the reaction IrH(CO)4* + O* → IrH(CO)3* + CO2* on Ir(111) precovered with 7.4 O per nm², 1.61 nm² cell | harmonic transition-state theory on r²SCAN+rVV10//rev-vdW-DF2 (remark: the same calculation in rev-vdW-DF2 missed its lab check on clean surfaces' barriers; an adsorbed state may be short-lived; the barrier may be too low, as DFT didn't follow the whole path; DFT didn't follow the whole path; an earlier saddle may be higher; may be too fast, as any rise to the separated fragments isn't counted) | log10 of the forward reaction rate per site in s⁻¹ at unit coverages and 200 °C 5.8 | log10 of the forward reaction rate per site in s⁻¹ at unit coverages and 300 °C 7.0 | log10 of the forward reaction rate per site in s⁻¹ at unit coverages and 400 °C 7.8
chd* → cyclo[CH2CHCHCHCHCH]* + H* on Rh(111) with 6.0 Cl nm⁻² preadsorbed, 1.01 nm² cell, chd: 1,3-cyclohexadiene | harmonic transition-state theory on RPBE//rev-vdW-DF2 (remark: the layer rearranges into a higher form than its reference, and a lower one may exist; may be too fast, as any rise to the separated fragments isn't counted; the reactant is unbound in this method, so this means little) | log10 k_fwd (s⁻¹) at 200 °C 9.6 | log10 k_fwd (s⁻¹) at 300 °C 10.2 | log10 k_fwd (s⁻¹) at 400 °C 10.6
the reaction AlCpCl2* → AlCl2* + (Cp)* on Al/Cu-terminated θ-CuAl2(101) | harmonic transition-state theory on RPBE//rev-vdW-DF2 | log10 k_fwd (s⁻¹) at 200 °C 6.9 | log10 k_fwd (s⁻¹) at 300 °C 7.9 | log10 k_fwd (s⁻¹) at 400 °C 8.7 | log10(k_rev/s⁻¹) at 300 °C, per site at unit coverages 8.8 | reactive sticking coefficient at 300 °C (log10) -5.8
decomposition of surface-bound (CH3)3CNH2 to surface-bound CH3C(CH2)(CH3)NH2 and H on Mo(110) with 2.9 coadsorbed (CH3)3CN per nm², simulation cell of 1.75 nm² in the surface plane | harmonic transition-state theory on optB88-vdW//rev-vdW-DF2 (remark: the same calculation in rev-vdW-DF2 missed its lab check on clean surfaces' barriers; may be too fast, as any rise to the separated fragments isn't counted) | log10 k_fwd (s⁻¹) at 200 °C 4.3 | log10 k_fwd (s⁻¹) at 300 °C 5.7 | log10 k_fwd (s⁻¹) at 400 °C 6.7 | log10 γ (reaction probability per gas-phase collision with the surface, no blocking by the layer, 300 °C) -7.8
the reaction CH3CH2OH* → CH2CH2OH* + H* on Ru(0001) precovered with 1.3 dmpd per nm², 1.59 nm² cell, dmpd: 2,4-dimethylpentadienyl | harmonic transition-state theory on rev-vdW-DF2 (remark: this method missed its lab check on clean surfaces' barriers) | log10 k_fwd (s⁻¹) at 200 °C 6.5 | log10 k_fwd (s⁻¹) at 300 °C 7.5 | log10 k_fwd (s⁻¹) at 400 °C 8.2 | log10(k_rev/s⁻¹) at 300 °C, per site at unit coverages 6.0
CHCHCHC(a) → CCHCHC(a) + H(a) on the Al-terminated (10-11) face of Ni2Al3 | harmonic transition-state theory on optB88-vdW//rev-vdW-DF2 (remark: the same calculation in rev-vdW-DF2 missed its lab check on barriers) | log10 k_fwd (s⁻¹) at 200 °C -2.8 | log10 k_fwd (s⁻¹) at 300 °C 0.1 | log10 k_fwd (s⁻¹) at 400 °C 2.1 | log10(k_rev/s⁻¹) at 300 °C, per site at unit coverages 2.2
CHCHCH* → C2H2* + CH* on the Al/Cu-terminated η2-CuAl(001) surface, indexed with b < c < a | harmonic transition-state theory on rev-vdW-DF2 (remark: this method missed its lab check on barriers; the surface itself rearranges) | log10 k_fwd (s⁻¹) at 200 °C -9.0 | log10 k_fwd (s⁻¹) at 300 °C -5.2 | log10 k_fwd (s⁻¹) at 400 °C -2.5 | log10(k_rev/s⁻¹) at 300 °C, per site at unit coverages -0.6
the reaction Ni(CH2CHCH2)(Cp)* → Ni(CH2CHCH)(Cp)* + H* on Al/Ni-terminated NiAl(110) precovered with 5.3 CH3 per nm², 0.94 nm² cell | harmonic transition-state theory on rev-vdW-DF2 (remark: this method missed its lab check on clean surfaces' barriers; may be too fast, as any rise to the separated fragments isn't counted) | log10 k_fwd (s⁻¹) at 200 °C 2.0 | log10 k_fwd (s⁻¹) at 300 °C 3.9 | log10 k_fwd (s⁻¹) at 400 °C 5.2 | log10 γ (reaction probability per gas-phase collision with the surface, no blocking by the layer, 300 °C) -7.7
reaction Hf(N(CH3)2)3Cp(NH)* + H* → Hf(N(CH3)2)2Cp(NH)* + HN(CH3)2* on Hf/N-terminated HfN(100) | harmonic transition-state theory on RPBE//rev-vdW-DF2 (remark: a much lower path may exist; only an estimate, as no saddle converged) | log10 of the forward reaction rate per site in s⁻¹ at unit coverages and 200 °C -7.7 | log10 of the forward reaction rate per site in s⁻¹ at unit coverages and 300 °C -4.1 | log10 of the forward reaction rate per site in s⁻¹ at unit coverages and 400 °C -1.6 | log10(k_rev/s⁻¹) at 300 °C, per site at unit coverages -4.8
elementary step SiH3N(CH3)2* → N(CH3)2* + SiH3* over the Si termination of NbSi2(10-12) covered by an additional 13.7 Si atoms per nm², simulation cell of 1.53 nm² in the surface plane | harmonic transition-state theory on optB88-vdW//rev-vdW-DF2 (remark: the same calculation in rev-vdW-DF2 missed its lab check on clean surfaces' barriers; the surface itself rearranges; the layer has a lower arrangement that the search missed) | log10 k_fwd (s⁻¹) at 200 °C 6.8 | log10 k_fwd (s⁻¹) at 300 °C 7.8 | log10 k_fwd (s⁻¹) at 400 °C 8.5
SiI3* → SiI2* + I* on O-precovered Co/Si-terminated CoSi(100) (7.7 O/nm²), simulation cell of 1.17 nm² in the surface plane | harmonic transition-state theory on rev-vdW-DF2 (remark: this method missed its lab check on clean surfaces' barriers; the surface itself rearranges; the layer rearranges into a lower form than its reference; the layer has a lower arrangement that the search missed; the saddle has no imaginary mode on a rigid slab; counts from the reactant's rearranged layer) | log10 k_fwd (s⁻¹) at 200 °C 9.0 | log10 k_fwd (s⁻¹) at 300 °C 9.6 | log10 k_fwd (s⁻¹) at 400 °C 10.1
reaction Si2H6* → 2 SiH3* on Si-terminated tetragonal MoSi2(112) precovered with 4.0 N(CH3)2 per nm², simulation cell of 1.24 nm² in the surface plane | harmonic transition-state theory on optB88-vdW//rev-vdW-DF2 (remark: the same calculation in rev-vdW-DF2 missed its lab check on clean surfaces' barriers; the barrier may be too high, as the path starts above the reactants' lowest state) | log10 k_fwd (s⁻¹) at 200 °C -5.3 | log10 k_fwd (s⁻¹) at 300 °C -2.5 | log10 k_fwd (s⁻¹) at 400 °C -0.5 | log10 γ (reaction probability per gas-phase collision with the surface, no blocking by the layer, 300 °C) -14.0
elementary step Al(CH3)2Cl* ⟶ Al(CH3)Cl* + CH3* on RuAl(100) (Al termination) precovered with 6.5 CH3/nm², simulation cell of 1.07 nm² in the surface plane | harmonic transition-state theory on optB88-vdW//rev-vdW-DF2 (remark: the same calculation in rev-vdW-DF2 missed its lab check on clean surfaces' barriers; an adsorbed state may be short-lived; the saddle has no imaginary mode on a rigid slab; the layer rearranges into a higher form than its reference, and a lower one may exist; may be too fast, as any rise to the separated fragments isn't counted) | log10 k_fwd (s⁻¹) at 200 °C -5.5 | log10 k_fwd (s⁻¹) at 300 °C -2.8 | log10 k_fwd (s⁻¹) at 400 °C -0.9
reaction Ni(EtCp)2* → Ni(cyclo[C(CHCH3)CHCHCHCH])(EtCp)* + H* on Ni/Si-terminated NiSi(111) precovered with 3.9 I per nm², simulation cell of 1.54 nm² in the surface plane | harmonic transition-state theory on rev-vdW-DF2 (remark: this method missed its lab check on clean surfaces' barriers; the layer rearranges into a higher form than its reference, and a lower one may exist; may be too fast, as any rise to the separated fragments isn't counted) | log10 k_fwd (s⁻¹) at 200 °C 4.3 | log10 k_fwd (s⁻¹) at 300 °C 5.9 | log10 k_fwd (s⁻¹) at 400 °C 7.0
reaction Co(Me-amd)2* → Co(CH3NC(CH2)NCH3)(Me-amd)* + H* on Si-terminated CoSi2(111) precovered with 2.7 N(CH3)2 per nm², 1.49 nm² cell, Me-amd: N,N'-dimethylacetamidinate | harmonic transition-state theory on r²SCAN+rVV10//rev-vdW-DF2 (remark: the same calculation in rev-vdW-DF2 missed its lab check on clean surfaces' barriers; an adsorbed state may be short-lived; may be too fast, as any rise to the separated fragments isn't counted; may be bound too weakly, as this method favours another spin) | log10 k_fwd (s⁻¹) at 200 °C 7.4 | log10 k_fwd (s⁻¹) at 300 °C 8.4 | log10 k_fwd (s⁻¹) at 400 °C 9.0
PtF6* → PtF5* + F* elementary reaction on Si-terminated PtSi ((011) facet, axes b < a < c) with an Pt precoverage of 17.7 per nm², simulation cell of 1.58 nm² in the surface plane | harmonic transition-state theory on RPBE//rev-vdW-DF2 (remark: may be too fast, as any rise to the separated fragments isn't counted) | log10 k_fwd (s⁻¹) at 200 °C 2.0 | log10 k_fwd (s⁻¹) at 300 °C 3.9 | log10 k_fwd (s⁻¹) at 400 °C 5.2 | reactive sticking coefficient at 300 °C (log10) 0.0
reaction TiCp2* + H* → Ti(Cp)* + CpH* on Si-terminated TiSi(210) (axes b < c < a) | harmonic transition-state theory on rev-vdW-DF2 (remark: this method missed its lab check on barriers; the surface itself rearranges; the path may rise further; a lower minimum lies just before the saddle; only an estimate, as no saddle converged) | log10 of the forward reaction rate per site in s⁻¹ at unit coverages and 200 °C -3.4 | log10 of the forward reaction rate per site in s⁻¹ at unit coverages and 300 °C -0.5 | log10 of the forward reaction rate per site in s⁻¹ at unit coverages and 400 °C 1.5
the reaction CH2CHCH2* → CH2CHCH* + H* on Al/Ir-terminated IrAl(110) precovered with 3.9 Al per nm², 1.02 nm² cell | harmonic transition-state theory on optB88-vdW//rev-vdW-DF2 (remark: the same calculation in rev-vdW-DF2 missed its lab check on clean surfaces' barriers; the barrier may be too high, as the path starts above the reactants' lowest state) | log10 k_fwd (s⁻¹) at 200 °C 2.2 | log10 k_fwd (s⁻¹) at 300 °C 4.0 | log10 k_fwd (s⁻¹) at 400 °C 5.3 | log10(k_rev/s⁻¹) at 300 °C, per site at unit coverages 0.6
reaction Mo(NH2)Cp2* → Mo(NH2)(Cp)* + (Cp)* on Mo/N-terminated β-Mo2N(001) | harmonic transition-state theory on optB88-vdW//rev-vdW-DF2 (remark: the same calculation in rev-vdW-DF2 missed its lab check on barriers; an adsorbate's ring lies on the surface, and has nearly left its metal) | log10 k_fwd (s⁻¹) at 200 °C 5.7 | log10 k_fwd (s⁻¹) at 300 °C 6.9 | log10 k_fwd (s⁻¹) at 400 °C 7.8
decomposition of SiHCl3* into SiHCl2* and Cl* over Si-terminated C54 TiSi2(111) with N(CH3)2 preadsorbed at 3.7 × 10¹⁴ cm⁻², simulation cell of 1.36 nm² in the surface plane | harmonic transition-state theory on RPBE//rev-vdW-DF2 (remark: the barrier may be too high, as the path starts above the reactants' lowest state; the surface itself rearranges; only an estimate, as no saddle converged; the reactant is unbound in this method, so this means little) | log10 k_fwd (s⁻¹) at 200 °C -14.3 | log10 k_fwd (s⁻¹) at 300 °C -9.8 | log10 k_fwd (s⁻¹) at 400 °C -6.7
dissociation of adsorbed Zr(CH3O)(CH3) into adsorbed Zr(CH3) and CH3O on the Al-terminated (110) surface of D0₂₃ ZrAl3 | harmonic transition-state theory on optB88-vdW//rev-vdW-DF2 (remark: the same calculation in rev-vdW-DF2 missed its lab check on barriers) | log10 k_fwd (s⁻¹) at 200 °C -0.2 | log10 k_fwd (s⁻¹) at 300 °C 1.9 | log10 k_fwd (s⁻¹) at 400 °C 3.4 | log10(k_rev/s⁻¹) at 300 °C, per site at unit coverages 3.9
the reaction SiH3* → SiH2* + H* on Si-terminated HfSi(210) (axes b < c < a) | harmonic transition-state theory on r²SCAN+rVV10//rev-vdW-DF2 (remark: the same calculation in rev-vdW-DF2 missed its lab check on barriers) | log10 k_fwd (s⁻¹) at 200 °C 10.8 | log10 k_fwd (s⁻¹) at 300 °C 11.3 | log10 k_fwd (s⁻¹) at 400 °C 11.6 | log10(k_rev/s⁻¹) at 300 °C, per site at unit coverages 11.5
CH3F* dissociation to CH3* + F* at the (111) surface of platinum | harmonic transition-state theory on r²SCAN+rVV10//rev-vdW-DF2 (remark: the same calculation in rev-vdW-DF2 missed its lab check on barriers) | log10 k_fwd (s⁻¹) at 200 °C -6.0 | log10 k_fwd (s⁻¹) at 300 °C -2.9 | log10 k_fwd (s⁻¹) at 400 °C -0.6 | log10(k_rev/s⁻¹) at 300 °C, per site at unit coverages -3.5 | reactive sticking coefficient at 300 °C (log10) -14.4
reaction TiI4* + H* → TiI3* + HI* on Al-terminated Al3Ti(110) precovered with 17.1 H per nm², simulation cell of 1.4 nm² in the surface plane | harmonic transition-state theory on r²SCAN+rVV10//rev-vdW-DF2 (remark: the same calculation in rev-vdW-DF2 missed its lab check on clean surfaces' barriers; the surface itself rearranges; the layer rearranges into a higher form than its reference, and a lower one may exist; an adsorbed state may be short-lived; it may split as it lands; close to its periodic image, so may depend on the cell's size; the search may have missed a lower arrangement of the layer; may be too fast, as any rise to the separated fragments isn't counted) | log10 of the forward reaction rate per site in s⁻¹ at unit coverages and 200 °C -2.6 | log10 of the forward reaction rate per site in s⁻¹ at unit coverages and 300 °C 0.2 | log10 of the forward reaction rate per site in s⁻¹ at unit coverages and 400 °C 2.1